DFT results

compound	symmetry	case	method	remark	net spin moment of the cell [μB]	largest spin moment on one atom [μB]
InGa2Al3N6	P3m1, no. 156	neutral Ga vacancy defect (site 1 of 2), 36-atom cell	DFT (PBEsol)	doubtful: the moment doesn't fit the electron count, so bands are partly filled on this k-mesh	2.36	0.417